[r²SCAN+rVV10] one yttrium atom on free-standing graphene with a six-atom hole (one ring) whose 6 rim atoms each carry one fluorine atom, at the transition state for passing through (remark: the spin state depends on the k-mesh): Hirshfeld moment of Y = 0.38 μB, net spin moment = 1 μB